DFT results

compound; space group; method; remark; cell volume per atom [Å³ per atom]
Co5Ti6W; Immm, no. 71; DFT-PBEsol; -; 13
NbMoWPt2Si6; Cm; DFT (r2SCAN); -; 14
Co2Pt; Pnma, no. 62; DFT (r2SCAN); -; 13
Ag5Al2; I4/mmm, no. 139; PET-MAD-S 1.6 (machine-learned potential); -; 17
Os4SSb4Te3; P1, no. 1; hybrid DFT (HSE06); -; 21
Hf2TiNbN4; I-4m2; DFT (r2SCAN); -; 11
NaO8P3; C2/m, no. 12; SevenNet-0+D3(BJ) (machine-learned potential); doubtful: it relaxed to a cell whose proportions differ from the given one's by over 8%; 11
CaO5SrW; P1, no. 1; DFT (r2SCAN); -; 16
BaIrO6Pt; P312, no. 149; SevenNet-0 (machine-learned potential); -; 16
Mg3Sr4Zn2; C2/m, no. 12; PET-OMat-S (machine-learned potential); -; 34
CoW; P-1, no. 2; DFT-PBEsol; -; 13
C5Ca4FeMn2; C2/m, no. 12; DFT (r2SCAN); doubtful; 17